Relaxed structures from a DFT study of O on Si's site at the coherent twin boundary on (111) in Si (Fd-3m)

They can include metastable forms and reference structures, such as a clean host or a free molecule. Learned potentials proposed many of the starting structures, and made any amorphous part.

A guest at one site (OSi287), relaxed in r2SCAN:
288
Lattice="11.5496 -6.6682 0 0 13.3363 0 0 0 37.7546" pbc="T T T"
Si 5.807 -3.323 0.003
Si 9.683 -3.337 0.047
Si 0.03 0.013 -0.003
Si 3.873 0.014 0.011
Si 7.73 0.006 0.004
Si 1.953 3.341 0.011
Si 0.029 6.684 0.003
Si 3.874 6.685 0.004
Si 1.955 10.048 0.047
Si 9.656 3.345 2.35
Si 5.817 3.355 2.347
Si 7.728 6.684 2.35
Si 9.709 -3.35 2.429
Si 5.81 -3.318 2.358
Si 0.023 0.009 2.355
Si 3.875 0.04 2.371
Si 7.73 0.002 2.361
Si 1.975 3.33 2.371
Si 0.035 6.684 2.358
Si 3.87 6.688 2.361
Si 1.957 10.077 2.429
Si 7.74 -4.433 3.143
Si 5.794 -1.097 3.141
Si 9.665 -1.108 3.147
Si 7.735 2.231 3.133
Si 1.951 5.56 3.141
Si 5.803 5.578 3.132
Si 9.646 5.565 3.14
Si 0.034 8.913 3.143
Si 3.876 8.918 3.147
Si 0.109 2.177 3.25
Si 3.91 2.253 3.163
Si 1.943 -1 3.25
Si 7.732 -4.43 5.493
Si 9.689 -1.167 5.495
Si 5.786 -1.082 5.495
Si 3.826 2.205 5.493
Si 7.733 2.208 5.484
Si 1.96 5.546 5.495
Si 9.612 5.546 5.496
Si 5.782 5.587 5.484
Si 0.034 8.905 5.493
Si 3.837 8.969 5.495
Si 1.831 -0.867 5.649
Si 0.167 2.013 5.648
Si 5.775 1.149 6.236
Si 3.885 4.421 6.236
Si 7.715 -2.212 6.269
Si 3.802 -2.099 6.284
Si 9.67 1.087 6.271
Si 0.086 4.336 6.284
Si 7.692 4.437 6.267
Si 11.541 4.466 6.292
Si 1.945 7.781 6.269
Si 5.78 7.825 6.271
Si 9.642 7.756 6.292
O 1.319 0.757 6.539
Si 1.796 1.033 8.344
Si 7.691 -2.237 8.619
Si 11.539 -2.232 8.622
Si 5.757 1.105 8.583
Si 9.607 1.089 8.621
Si 3.839 4.428 8.583
Si 7.681 4.431 8.619
Si 11.513 4.417 8.636
Si 1.912 7.773 8.619
Si 5.75 7.769 8.621
Si 9.585 7.757 8.636
Si 3.84 11.103 8.622
Si 3.773 0.021 9.271
Si 1.908 3.251 9.271
Si 9.613 -3.351 9.405
Si 7.671 -0.015 9.4
Si 11.539 -0.009 9.407
Si 5.755 3.319 9.395
Si 9.594 3.307 9.416
Si 3.825 6.645 9.4
Si 7.664 6.65 9.416
Si 11.514 6.643 9.388
Si 1.908 9.995 9.405
Si 5.765 9.992 9.407
Si 3.799 0.009 11.691
Si 1.91 3.279 11.691
Si 9.608 -3.346 11.778
Si 7.678 -0.012 11.773
Si 11.536 -0.016 11.779
Si 5.761 3.323 11.768
Si 9.606 3.317 11.787
Si 3.832 6.649 11.773
Si 7.679 6.655 11.787
Si 11.54 6.659 11.767
Si 1.909 9.988 11.778
Si 5.757 9.993 11.779
Si 3.83 -2.212 12.533
Si 5.737 1.094 12.531
Si 0.003 4.417 12.533
Si 3.819 4.416 12.531
Si 7.683 -2.233 12.566
Si 1.906 1.097 12.557
Si 9.607 1.093 12.568
Si 7.682 4.431 12.571
Si 11.534 4.434 12.561
Si 1.911 7.764 12.566
Si 5.753 7.767 12.568
Si 9.61 7.766 12.561
Si 7.688 -2.234 14.92
Si 1.914 1.101 14.916
Si 5.751 1.095 14.897
Si 9.612 1.098 14.922
Si 0 4.427 14.899
Si 3.828 4.427 14.897
Si 7.685 4.433 14.923
Si 11.537 4.437 14.919
Si 1.913 7.769 14.92
Si 5.76 7.769 14.922
Si 9.614 7.767 14.919
Si 3.838 11.117 14.899
Si 11.54 -4.456 15.703
Si 5.762 -1.12 15.701
Si 9.622 -1.129 15.696
Si 3.837 2.211 15.702
Si 7.68 2.206 15.696
Si 11.537 2.213 15.705
Si 1.915 5.544 15.701
Si 5.754 5.542 15.696
Si 9.612 5.545 15.708
Si 3.837 8.891 15.696
Si 7.688 8.879 15.705
Si 1.914 12.216 15.703
Si 11.544 -4.453 18.063
Si 5.768 -1.118 18.061
Si 9.623 -1.123 18.058
Si 3.844 2.215 18.062
Si 7.689 2.212 18.057
Si 11.543 2.216 18.064
Si 1.919 5.548 18.061
Si 5.763 5.547 18.057
Si 9.618 5.549 18.066
Si 3.843 8.889 18.058
Si 7.694 8.883 18.064
Si 1.919 12.218 18.063
Si 7.696 -0.01 18.847
Si 11.545 -0.008 18.85
Si 9.615 3.325 18.848
Si 3.843 6.664 18.846
Si 7.69 6.659 18.848
Si 5.769 9.996 18.85
Si 9.62 -3.343 18.852
Si 3.844 -0.007 18.851
Si 1.92 3.327 18.851
Si 5.768 3.326 18.851
Si 11.544 6.661 18.851
Si 1.919 9.996 18.852
Si 9.625 -3.339 21.212
Si 3.85 -0.004 21.211
Si 7.701 -0.005 21.208
Si 1.925 3.33 21.211
Si 5.774 3.33 21.211
Si 9.623 3.329 21.209
Si 0 6.664 21.21
Si 3.849 6.665 21.208
Si 7.698 6.663 21.209
Si 1.924 9.998 21.212
Si 5.774 9.998 21.21
Si 0 13.332 21.211
Si 7.7 -2.227 21.999
Si 1.925 1.108 22
Si 5.776 1.107 21.998
Si 9.625 1.107 21.999
Si 0 4.441 22
Si 3.85 4.443 21.998
Si 7.699 4.441 22
Si 1.925 7.776 21.999
Si 5.774 7.776 21.999
Si 9.624 7.775 21.998
Si -0.001 11.109 21.998
Si 3.85 11.11 22
Si 9.63 -5.558 24.359
Si 3.856 -2.224 24.36
Si 7.706 -2.224 24.359
Si 1.931 1.111 24.36
Si 5.781 1.11 24.359
Si 9.63 1.11 24.359
Si 0.006 4.445 24.36
Si 3.856 4.445 24.359
Si 7.705 4.444 24.36
Si 1.931 7.779 24.359
Si 5.78 7.779 24.359
Si 0.005 11.113 24.359
Si 7.706 -4.446 25.147
Si 1.932 -1.112 25.147
Si 5.781 -1.112 25.147
Si 9.631 -1.112 25.147
Si 0.006 2.222 25.147
Si 3.856 2.222 25.147
Si 7.706 2.222 25.148
Si 1.931 5.556 25.147
Si 5.781 5.557 25.148
Si 9.631 5.556 25.148
Si 0.006 8.89 25.147
Si 3.856 8.89 25.147
Si 7.711 -4.443 27.505
Si 1.938 -1.108 27.506
Si 5.787 -1.109 27.506
Si 9.637 -1.109 27.506
Si 0.013 2.226 27.506
Si 3.862 2.225 27.507
Si 7.712 2.225 27.506
Si 1.937 5.56 27.506
Si 5.787 5.56 27.506
Si 9.637 5.56 27.506
Si 0.012 8.893 27.505
Si 3.862 8.894 27.506
Si 5.787 -3.331 28.298
Si 9.637 -3.331 28.296
Si 0.013 0.003 28.295
Si 3.864 0.003 28.299
Si 7.712 0.002 28.298
Si 1.938 3.339 28.299
Si 5.788 3.337 28.297
Si 9.637 3.337 28.297
Si 0.013 6.671 28.298
Si 3.862 6.671 28.298
Si 7.712 6.671 28.297
Si 1.937 10.005 28.296
Si 5.793 -3.328 30.677
Si 9.643 -3.328 30.675
Si 0.021 0.008 30.674
Si 3.872 0.006 30.679
Si 7.719 0.005 30.677
Si 1.945 3.344 30.679
Si 5.793 3.341 30.675
Si 9.643 3.341 30.677
Si 0.019 6.675 30.677
Si 3.868 6.676 30.677
Si 7.719 6.675 30.677
Si 1.944 10.009 30.675
Si 7.72 -4.438 31.467
Si 1.946 -1.104 31.465
Si 5.798 -1.107 31.475
Si 9.644 -1.106 31.468
Si 0.02 2.231 31.465
Si 3.87 2.23 31.468
Si 7.719 2.229 31.467
Si 1.944 5.568 31.475
Si 5.793 5.564 31.467
Si 9.647 5.565 31.465
Si 0.02 8.898 31.467
Si 3.868 8.899 31.468
Si 7.725 -4.437 33.825
Si 1.951 -1.102 33.823
Si 5.805 -1.106 33.837
Si 9.65 -1.104 33.826
Si 0.025 2.234 33.823
Si 3.875 2.233 33.826
Si 7.722 2.231 33.824
Si 1.949 5.574 33.837
Si 5.797 5.566 33.824
Si 9.653 5.569 33.823
Si 0.024 8.902 33.825
Si 3.873 8.903 33.826
Si 9.652 -5.544 34.611
Si 3.875 -2.212 34.616
Si 7.735 -2.22 34.628
Si 1.95 1.121 34.608
Si 5.799 1.12 34.616
Si 9.649 1.12 34.61
Si 0.025 4.455 34.616
Si 3.873 4.456 34.616
Si 7.727 4.457 34.603
Si 1.949 7.802 34.628
Si 5.798 7.79 34.61
Si 0.028 11.124 34.611
Si 9.656 -5.543 36.971
Si 3.88 -2.205 36.977
Si 7.748 -2.224 36.996
Si 1.954 1.124 36.967
Si 5.802 1.122 36.976
Si 9.652 1.122 36.968
Si 0.034 4.457 36.977
Si 3.876 4.458 36.976
Si 7.732 4.46 36.958
Si 1.952 7.816 36.996
Si 5.801 7.792 36.968
Si 0.031 11.128 36.971
Si 9.655 3.347 37.748
Si 5.811 3.351 37.748
Si 7.729 6.682 37.748

A guest at one site (OSi287), relaxed in r2SCAN:
288
Lattice="11.5496 -6.6682 0 0 13.3363 0 0 0 37.7546" pbc="T T T"
Si 9.674 -3.358 0.006
Si 0.04 -0.017 0
Si 0.046 6.639 0.006
Si 3.885 6.643 0
Si 7.733 6.638 0
Si 1.969 9.99 0
Si 2.024 3.278 0.118
Si 3.91 -0.063 2.322
Si 7.738 -0.022 2.335
Si 5.86 3.314 2.321
Si 9.706 3.318 2.327
Si 5.829 9.941 2.326
Si 9.68 -3.358 2.362
Si 0.04 -0.007 2.358
Si 0.049 6.632 2.362
Si 3.877 6.638 2.358
Si 7.728 6.627 2.362
Si 1.975 9.999 2.361
Si 2.095 3.236 2.535
Si 5.825 -1.183 3.093
Si 1.968 -1.105 3.149
Si 9.656 -1.129 3.13
Si 7.788 2.216 3.094
Si 5.791 5.517 3.149
Si 9.666 5.536 3.131
Si 7.75 8.85 3.132
Si 0.062 8.869 3.133
Si 3.889 8.867 3.131
Si 0.06 2.209 3.165
Si 1.967 5.513 3.164
Si 4.121 2.067 3.281
O 4.603 1.79 4.873
Si 5.78 -1.153 5.442
Si 7.74 2.239 5.443
Si 11.526 -4.413 5.513
Si 9.595 -1.094 5.483
Si 1.982 -0.937 5.505
Si 5.654 5.421 5.505
Si 1.885 5.562 5.513
Si 9.613 5.566 5.486
Si 7.667 8.847 5.485
Si 0.025 8.942 5.485
Si 3.837 8.897 5.486
Si 5.728 1.139 5.948
Si 3.835 -2.196 6.258
Si 7.682 -2.248 6.261
Si 11.497 -2.192 6.279
Si 9.639 1.138 6.261
Si 1.968 1.354 6.327
Si 3.661 4.288 6.327
Si 7.671 4.445 6.258
Si 5.719 7.708 6.265
Si 1.917 7.795 6.284
Si 9.606 7.781 6.283
Si 0.034 11.199 6.265
Si 5.647 1.185 8.405
Si 9.582 -5.533 8.632
Si 3.823 -2.197 8.611
Si 7.659 -2.199 8.608
Si 11.514 -2.202 8.634
Si 9.584 1.135 8.608
Si 1.881 1.16 8.648
Si 3.786 4.459 8.648
Si 7.664 4.457 8.611
Si 11.527 4.478 8.616
Si 1.884 7.805 8.632
Si 5.736 7.784 8.616
Si 7.594 0.062 9.292
Si 11.506 -6.641 9.416
Si 9.584 -3.304 9.415
Si 3.817 0.038 9.374
Si 11.504 0.021 9.415
Si 5.726 3.344 9.374
Si 9.596 3.358 9.396
Si 3.806 6.693 9.415
Si 7.661 6.678 9.409
Si 1.897 10.032 9.409
Si 5.74 10.016 9.397
Si 1.876 3.363 9.469
Si 7.642 0.034 11.705
Si 11.52 -6.647 11.79
Si 9.59 -3.313 11.788
Si 3.828 0.026 11.759
Si 11.515 0.02 11.788
Si 5.742 3.341 11.759
Si 1.887 3.357 11.827
Si 9.6 3.354 11.773
Si 3.818 6.684 11.79
Si 7.669 6.68 11.784
Si 1.899 10.023 11.784
Si 5.745 10.015 11.774
Si 7.663 -2.186 12.543
Si 9.575 1.125 12.543
Si 9.592 -5.539 12.575
Si 3.826 -2.198 12.561
Si 11.51 -2.2 12.589
Si 1.901 1.123 12.577
Si 5.744 1.129 12.564
Si 3.828 4.46 12.577
Si 7.667 4.454 12.561
Si 11.522 4.463 12.572
Si 1.893 7.799 12.575
Si 5.746 7.795 12.572
Si 9.601 -5.543 14.929
Si 3.83 -2.206 14.92
Si 7.675 -2.198 14.908
Si 11.522 -2.207 14.94
Si 1.906 1.12 14.931
Si 5.754 1.124 14.922
Si 9.591 1.121 14.908
Si 3.834 4.458 14.931
Si 7.676 4.455 14.92
Si 11.527 4.458 14.927
Si 1.901 7.793 14.929
Si 5.753 7.793 14.928
Si 7.678 -4.424 15.704
Si 11.53 -4.435 15.714
Si 5.753 -1.097 15.711
Si 9.597 -1.095 15.713
Si 3.831 2.234 15.713
Si 7.677 2.234 15.711
Si 11.52 2.231 15.704
Si 1.906 5.569 15.714
Si 5.757 5.57 15.716
Si 9.601 5.568 15.71
Si 3.829 8.906 15.71
Si 1.905 12.234 15.716
Si 7.686 -4.433 18.065
Si 11.537 -4.438 18.072
Si 5.762 -1.103 18.07
Si 9.608 -1.101 18.072
Si 3.838 2.23 18.072
Si 7.686 2.23 18.071
Si 11.532 2.229 18.065
Si 1.913 5.565 18.072
Si 5.764 5.566 18.073
Si 9.61 5.564 18.069
Si 3.837 8.9 18.069
Si 1.912 12.231 18.073
Si 5.762 -3.326 18.858
Si 9.612 -3.326 18.856
Si 3.838 0.007 18.859
Si 7.686 0.008 18.861
Si 11.537 0.007 18.856
Si 1.914 3.341 18.858
Si 5.764 3.341 18.859
Si 9.612 3.341 18.858
Si 3.839 6.677 18.857
Si 7.689 6.679 18.856
Si 11.537 6.674 18.857
Si 1.91 10.007 18.856
Si 11.546 -6.666 21.217
Si 5.771 -3.331 21.217
Si 9.621 -3.331 21.216
Si 3.846 0.002 21.218
Si 7.695 0.003 21.219
Si 11.545 0.003 21.216
Si 1.922 3.337 21.217
Si 5.772 3.337 21.218
Si 9.621 3.337 21.217
Si 3.847 6.672 21.217
Si 7.697 6.673 21.216
Si 1.92 10.004 21.216
Si 9.622 -5.554 22.004
Si 3.846 -2.222 22.004
Si 7.697 -2.221 22.005
Si 11.547 -2.221 22.003
Si 1.922 1.113 22.004
Si 5.772 1.114 22.006
Si 9.622 1.113 22.005
Si 3.847 4.448 22.004
Si 7.697 4.448 22.004
Si 11.547 4.447 22.004
Si 1.922 7.781 22.004
Si 5.773 7.782 22.004
Si 9.631 -5.559 24.363
Si 3.856 -2.226 24.363
Si 7.706 -2.226 24.363
Si 1.931 1.109 24.363
Si 5.781 1.109 24.365
Si 9.631 1.109 24.363
Si 0.006 4.443 24.362
Si 3.856 4.443 24.363
Si 7.706 4.443 24.363
Si 1.931 7.777 24.363
Si 5.781 7.777 24.363
Si 0.006 11.111 24.363
Si 1.932 -1.115 25.15
Si 9.632 -1.115 25.15
Si 0.007 2.22 25.149
Si 3.856 2.22 25.15
Si 1.932 5.553 25.149
Si 5.782 5.553 25.15
Si 9.632 5.554 25.15
Si 3.857 8.887 25.15
Si 7.707 -4.449 25.15
Si 5.782 -1.115 25.151
Si 7.707 2.219 25.151
Si 0.007 8.887 25.15
Si 7.716 -4.454 27.507
Si 1.941 -1.119 27.506
Si 5.792 -1.119 27.508
Si 9.642 -1.12 27.507
Si 0.016 2.215 27.506
Si 3.865 2.215 27.506
Si 7.716 2.213 27.508
Si 1.94 5.549 27.506
Si 5.79 5.548 27.506
Si 9.641 5.55 27.507
Si 0.016 8.883 27.507
Si 3.865 8.882 27.507
Si 5.791 -3.344 28.296
Si 9.642 -3.343 28.298
Si 0.017 -0.007 28.297
Si 3.867 -0.008 28.296
Si 7.72 -0.011 28.301
Si 1.941 3.326 28.298
Si 5.792 3.324 28.296
Si 9.642 3.326 28.296
Si 0.017 6.659 28.298
Si 3.866 6.658 28.297
Si 7.716 6.659 28.297
Si 1.942 9.995 28.297
Si 5.801 -3.35 30.673
Si 9.652 -3.349 30.676
Si 0.028 -0.012 30.675
Si 3.878 -0.013 30.673
Si 7.734 -0.019 30.681
Si 1.95 3.321 30.676
Si 5.801 3.317 30.673
Si 9.653 3.321 30.673
Si 0.028 6.653 30.677
Si 3.875 6.651 30.675
Si 7.724 6.652 30.675
Si 1.952 9.99 30.675
Si 7.727 -4.461 31.464
Si 1.955 -1.122 31.464
Si 5.805 -1.128 31.461
Si 9.662 -1.132 31.478
Si 0.028 2.209 31.47
Si 3.876 2.209 31.463
Si 7.73 2.207 31.462
Si 1.951 5.541 31.47
Si 5.8 5.538 31.465
Si 9.653 5.544 31.462
Si 0.029 8.877 31.464
Si 3.877 8.875 31.462
Si 1.964 -1.125 33.821
Si 5.814 -1.133 33.816
Si 9.678 -1.141 33.842
Si 0.035 2.204 33.83
Si 3.883 2.205 33.82
Si 7.739 2.201 33.816
Si 1.959 5.537 33.83
Si 5.807 5.531 33.822
Si 9.661 5.54 33.818
Si 0.037 8.874 33.82
Si 3.883 8.869 33.818
Si 7.734 8.869 33.82
Si 9.658 -5.576 34.612
Si 3.888 -2.245 34.599
Si 7.74 -2.245 34.605
Si 1.961 1.098 34.616
Si 5.812 1.091 34.594
Si 9.665 1.089 34.605
Si 3.881 4.422 34.617
Si 7.739 4.425 34.6
Si 1.96 7.762 34.612
Si 5.809 7.753 34.6
Si 0.04 11.099 34.6
Si 0.057 4.413 34.652
Si 5.819 1.087 36.948
Si 7.749 -2.25 36.961
Si 1.969 1.094 36.979
Si 9.673 1.083 36.961
Si 0.086 4.397 37.029
Si 3.888 4.417 36.979
Si 7.75 4.42 36.955
Si 5.811 7.744 36.955
Si 1.964 7.762 36.972
Si 9.66 7.756 36.972
Si 0.05 11.101 36.955
Si 3.897 11.084 36.955
Si 3.896 -0.026 37.727
Si 7.742 -0.024 37.736
Si 5.822 3.309 37.727
Si 9.681 3.313 37.731
Si 5.822 9.965 37.731

A guest at one site (OSi287), relaxed in r2SCAN:
288
Lattice="11.5496 -6.6682 0 0 13.3363 0 0 0 37.7546" pbc="T T T"
Si 5.777 -3.279 0.012
Si 9.643 -3.29 -0.001
Si 0.013 0.043 0.007
Si 7.69 0.043 0.007
Si 9.609 3.378 -0.001
Si 1.925 10.058 0.012
Si 3.851 0.14 0.222
Si 11.528 0.041 2.336
Si 2.216 3.48 2.253
Si 5.486 3.48 2.253
Si 3.852 6.749 2.339
Si 7.725 6.709 2.337
Si 5.807 -3.31 2.362
Si 9.756 -3.31 2.354
Si 0.031 0.03 2.363
Si 7.672 0.03 2.363
Si 9.496 3.357 2.353
Si 1.895 10.026 2.362
O 3.851 3.133 2.51
Si 3.852 0.123 2.689
Si 7.777 -4.414 3.13
Si 9.621 -1.086 3.131
Si 0.236 2.265 3.111
Si 7.466 2.265 3.111
Si 11.475 2.254 3.13
Si 1.927 5.638 3.113
Si 5.777 5.638 3.113
Si 9.632 5.581 3.131
Si 3.851 8.943 3.135
Si 1.919 -1.108 3.188
Si 5.784 -1.108 3.188
Si 3.852 1.914 5.265
Si 5.817 -1.198 5.529
Si 9.628 -1.159 5.485
Si 0.044 2.184 5.465
Si 7.66 2.184 5.466
Si 11.534 2.156 5.482
Si 1.948 5.495 5.458
Si 5.756 5.494 5.457
Si 9.625 5.51 5.485
Si 7.719 8.824 5.482
Si 3.852 8.854 5.488
Si 1.886 12.138 5.529
Si 3.852 4.237 6.087
Si 7.731 -2.306 6.292
Si 1.93 1.025 6.269
Si 5.775 1.025 6.269
Si 9.596 1.066 6.251
Si 0.016 4.404 6.254
Si 7.688 4.404 6.254
Si 11.522 4.363 6.292
Si 1.933 7.719 6.255
Si 5.772 7.719 6.255
Si 9.658 7.734 6.25
Si 3.852 11.067 6.284
Si 3.852 4.334 8.502
Si 7.711 -2.282 8.638
Si 1.935 1.058 8.625
Si 5.768 1.058 8.625
Si 9.614 1.068 8.61
Si 0.007 4.402 8.61
Si 7.697 4.402 8.61
Si 11.542 4.386 8.638
Si 1.928 7.727 8.608
Si 5.776 7.727 8.608
Si 9.639 7.736 8.61
Si 3.852 11.064 8.634
Si 3.852 6.574 9.341
Si 9.641 -3.383 9.415
Si 3.852 -0.051 9.421
Si 7.699 -0.052 9.407
Si 11.546 -0.042 9.396
Si 1.934 3.285 9.388
Si 5.77 3.285 9.388
Si 9.613 3.285 9.415
Si 7.707 6.626 9.396
Si 1.928 9.947 9.412
Si 5.776 9.947 9.412
Si 0.004 13.284 9.407
Si 3.852 6.609 11.738
Si 9.633 -3.374 11.788
Si 3.852 -0.04 11.794
Si 7.7 -0.04 11.784
Si 11.548 -0.036 11.775
Si 1.932 3.296 11.77
Si 5.772 3.296 11.77
Si 9.62 3.294 11.789
Si 7.705 6.632 11.775
Si 1.927 9.959 11.787
Si 5.776 9.959 11.787
Si 0.004 13.296 11.784
Si 7.703 -2.263 12.572
Si 1.926 1.077 12.572
Si 5.777 1.077 12.572
Si 9.624 1.072 12.574
Si 0.008 4.41 12.567
Si 3.852 4.405 12.567
Si 7.695 4.41 12.567
Si 1.934 7.731 12.555
Si 5.769 7.731 12.555
Si 9.629 7.74 12.574
Si 0 11.073 12.572
Si 3.852 11.073 12.576
Si 7.702 -2.252 14.928
Si 1.926 1.085 14.928
Si 5.778 1.085 14.928
Si 9.627 1.082 14.929
Si 0.005 4.418 14.925
Si 3.852 4.417 14.926
Si 7.699 4.418 14.925
Si 1.932 7.746 14.917
Si 5.772 7.746 14.917
Si 9.627 7.75 14.929
Si 0.002 11.084 14.928
Si 3.852 11.084 14.931
Si 5.777 -1.137 15.714
Si 9.628 -1.14 15.714
Si 0.001 2.197 15.714
Si 3.852 2.197 15.714
Si 7.702 2.197 15.714
Si 1.928 5.529 15.715
Si 5.775 5.529 15.715
Si 9.625 5.528 15.714
Si 0.006 8.861 15.708
Si 3.852 8.861 15.712
Si 7.698 8.861 15.708
Si 1.926 12.199 15.714
Si 5.777 -1.128 18.073
Si 9.627 -1.129 18.073
Si 0.001 2.207 18.073
Si 3.852 2.207 18.073
Si 7.702 2.207 18.073
Si 1.928 5.54 18.074
Si 5.776 5.54 18.074
Si 9.626 5.539 18.073
Si 0.004 8.872 18.069
Si 3.852 8.873 18.071
Si 7.699 8.872 18.069
Si 1.926 12.209 18.073
Si 9.625 -3.351 18.859
Si 3.852 -0.015 18.86
Si 7.702 -0.015 18.859
Si 1.926 3.319 18.861
Si 5.777 3.319 18.861
Si 9.628 3.318 18.859
Si 0.002 6.652 18.86
Si 3.852 6.653 18.862
Si 7.701 6.652 18.86
Si 1.927 9.986 18.858
Si 5.776 9.986 18.858
Si 0.001 13.321 18.859
Si 9.626 -3.34 21.219
Si 3.852 -0.005 21.219
Si 7.702 -0.005 21.219
Si 1.926 3.329 21.22
Si 5.777 3.329 21.22
Si 9.627 3.329 21.219
Si 0.002 6.663 21.22
Si 3.852 6.663 21.221
Si 7.701 6.663 21.22
Si 1.927 9.997 21.218
Si 5.776 9.997 21.218
Si 0.001 13.332 21.219
Si 7.701 -2.226 22.005
Si 1.926 1.107 22.006
Si 5.776 1.107 22.006
Si 9.626 1.108 22.007
Si 0.001 4.442 22.007
Si 3.851 4.442 22.008
Si 7.702 4.442 22.007
Si 1.926 7.776 22.007
Si 5.776 7.776 22.007
Si 9.626 7.776 22.007
Si 0.002 11.11 22.005
Si 3.851 11.11 22.005
Si 9.626 -5.55 24.366
Si 3.851 -2.216 24.364
Si 7.701 -2.216 24.364
Si 1.926 1.118 24.366
Si 5.776 1.118 24.366
Si 9.626 1.118 24.366
Si 0.001 4.452 24.367
Si 3.851 4.452 24.367
Si 7.701 4.452 24.367
Si 1.926 7.787 24.367
Si 5.776 7.787 24.367
Si 0.002 11.121 24.364
Si 7.701 -4.436 25.153
Si 1.926 -1.104 25.152
Si 5.776 -1.104 25.152
Si 9.625 -1.104 25.153
Si 0.001 2.23 25.153
Si 3.851 2.23 25.153
Si 7.701 2.23 25.153
Si 1.927 5.566 25.154
Si 5.775 5.566 25.154
Si 9.627 5.564 25.153
Si 0.001 8.9 25.153
Si 3.851 8.9 25.152
Si 7.702 -4.425 27.51
Si 1.927 -1.094 27.51
Si 5.776 -1.094 27.51
Si 9.624 -1.094 27.51
Si 0.003 2.24 27.51
Si 3.851 2.24 27.51
Si 7.7 2.24 27.51
Si 1.927 5.577 27.512
Si 5.775 5.577 27.512
Si 9.629 5.574 27.51
Si 0.001 8.912 27.51
Si 3.851 8.912 27.509
Si 5.776 -3.314 28.303
Si 9.628 -3.315 28.302
Si 0.004 0.019 28.302
Si 3.851 0.018 28.301
Si 7.698 0.019 28.302
Si 11.548 0.021 28.295
Si 1.927 3.354 28.299
Si 5.776 3.354 28.299
Si 9.624 3.353 28.302
Si 3.851 6.695 28.304
Si 7.704 6.689 28.295
Si 1.926 10.022 28.303
Si 5.776 -3.3 30.682
Si 9.631 -3.305 30.681
Si 0.006 0.03 30.681
Si 3.851 0.028 30.679
Si 7.696 0.03 30.681
Si 11.545 0.035 30.67
Si 1.928 3.366 30.676
Si 5.774 3.366 30.676
Si 9.621 3.364 30.681
Si 3.851 6.714 30.685
Si 7.707 6.703 30.67
Si 1.926 10.036 30.682
Si 7.704 -4.412 31.467
Si 1.929 -1.08 31.479
Si 5.773 -1.08 31.479
Si 9.624 -1.078 31.464
Si 0.008 2.253 31.474
Si 3.851 2.252 31.465
Si 7.694 2.253 31.474
Si 1.922 5.596 31.452
Si 5.781 5.596 31.452
Si 9.628 5.59 31.464
Si -0.001 8.925 31.467
Si 3.851 8.94 31.49
Si 7.706 -4.403 33.824
Si 1.929 -1.071 33.84
Si 5.773 -1.071 33.84
Si 9.622 -1.07 33.819
Si 0.014 2.259 33.835
Si 3.851 2.261 33.82
Si 7.688 2.259 33.835
Si 11.546 2.265 33.824
Si 1.92 5.61 33.802
Si 5.782 5.61 33.802
Si 9.629 5.598 33.819
Si 3.851 8.961 33.858
Si 9.632 -5.516 34.608
Si 7.704 -2.183 34.617
Si 1.941 1.146 34.633
Si 5.762 1.146 34.633
Si 9.62 1.152 34.608
Si 0.003 4.492 34.596
Si 3.851 4.502 34.554
Si 7.699 4.492 34.596
Si 11.548 4.486 34.617
Si 1.925 7.829 34.607
Si 5.778 7.829 34.607
Si 3.851 -2.145 34.683
Si 11.543 -2.161 36.95
Si 3.851 4.515 36.891
Si 7.708 4.507 36.95
Si 9.641 -5.511 36.964
Si 7.706 -2.179 36.978
Si 1.948 1.158 37.001
Si 5.754 1.158 37.002
Si 9.611 1.157 36.964
Si 11.545 4.489 36.978
Si 1.926 7.837 36.962
Si 5.776 7.837 36.962
Si 3.851 -2.103 37.077
Si 11.544 0.057 37.74
Si 1.936 3.406 37.685
Si 5.766 3.406 37.686
Si 3.851 6.72 37.735
Si 7.708 6.725 37.74
